First-principles data

PbBi2S4 (Pnma) by r²SCAN+rVV10 -> net magnetic moment 0.00 μB/atom
Cu4TiTe4 (P-43m) by r²SCAN+rVV10 -> net magnetic moment 0.00 μB/atom
Ge7As5 (C2/m) by r2SCAN -> shear modulus 12 GPa, Young's modulus 29 GPa
LiCuP6O16 (P1) by HSE06 -> theoretical band gap 3.15 eV
BaAl4S7(210) slab (Pmn2_1) by r2SCAN -> surface energy 0.62 J/m2
K40Cu7AsO16Se8 (Fmm2) by HSEsol -> theoretical band gap with spin-orbit coupling 1.35 eV, density 2.59 g/cm³, energy above competing phases 17 meV/atom
CuSiO3 (P2/m) by r²SCAN+U+rVV10 -> formation energy -2.13 eV/atom
forsterite (dimagnesium silicate) (Pnma), (100) slab by r2SCAN (remark: on (100), next to Mg and O) -> barrier to splitting adsorbed H2 in r2SCAN 0.91 eV, barrier to splitting gaseous H2 in r2SCAN 0.73 eV, transition-state energy for splitting H2 in r2SCAN 0.73 eV
TiVO4 (P42/m) by r2SCAN (remark: the magnetic order is undecided) -> net magnetic moment 0.17 μB/atom
CaCu6O8 (C2/m), (001) surface by r²SCAN+U+rVV10 -> ionization energy 6.02 eV
Ca2AgZn3As4 (P-3m1) by r2SCAN -> bulk modulus 64 GPa
BeCN2 (P-3c1) by r2SCAN -> volume 11.7 Å³/atom
ZnBe3Se3S (Pmn2_1) by r²SCAN+rVV10 -> volume 17.6 Å³/atom
Be49C17N10 (F-43m) by r²SCANh -> volume 6.7 Å³/atom
MgHf3N4 (Pm-3m), H interstitial by r2SCAN -> binding energy of one added H atom -1.71 eV, volume that one added H atom takes up 3.4 Å³, change of the cell's net moment with one H atom added 0.00 μB
AgZn3ScO5 (R3m) by HSE06 -> theoretical least direct gap 2.87 eV, theoretical band gap with spin-orbit coupling 2.62 eV
Er3Au3Sb4 (I-43d) by HSE06 (remark: 4f levels left out) -> theoretical least direct gap 1.16 eV
MgGa2Te4 (I-4) by derived from HSE06, and from the study of doping limits (r²SCAN+rVV10, against HSE06's band edges) -> span between the two doping limits 0.81 eV
zinc dinitrate (Zn(NO3)2) (Pa-3) by HSE06 -> volume 12.0 Å³/atom
Ba3AgIO7(130) slab (Cmcm) by r2SCAN -> surface energy 0.57 J/m2
CsBeSbSiTe2 (P222_1) by HSE06+D3 -> formation energy -0.21 eV/atom
NaMg2GaTe4 (C2/m), (11-1) surface by r²SCAN+rVV10 -> surface energy 0.29 J/m2
MnTiO4 (P2_12_12) by r2SCAN -> shear modulus 121 GPa, Young's modulus 310 GPa
CaSnSiO5 (C2/c), (100) surface by r²SCAN+rVV10 -> surface energy 1.00 J/m2
Na3SrNb4O12 (P4_2mc) by r2SCAN -> bulk modulus 142 GPa
Cu3TiO4 (P2/m), (100) surface by r²SCAN+U+rVV10 (remark: may be polar) -> surface energy 0.90 J/m2
LiCa3CoO6 (R-3c) by r2SCAN -> bulk modulus 123 GPa
Zr2AlN (P6_3/mmc), compare: mixture by RPBE -> volume in RPBE 16.78 Å³ per atom, formation energy in RPBE -1.008 eV per atom
copper indium ditelluride (CuInTe2) (I-42d), (110) slab, sites: 1 by the study of adsorption in the RPA (on RPBE's orbitals and r²SCAN's structures) -> adsorption energy of CO in the RPA -0.39 eV
TaNiAs2 (Pnma) by r2SCAN -> density 10.53 g/cm³, energy above competing phases 20 meV/atom, cohesive energy 5.04 eV/atom, states at Fermi level 0.33 per eV per atom
Rb2Sc6S9 (P-31m) by r2SCAN -> density 3.05 g/cm³, energy above competing phases 39 meV/atom, cohesive energy 5.15 eV/atom, states at Fermi level 0.30 per eV per atom
V2W (Fmmm) by r2SCAN -> density 11.16 g/cm³, energy above competing phases 21 meV/atom, cohesive energy 5.81 eV/atom, states at Fermi level 1.04 per eV per atom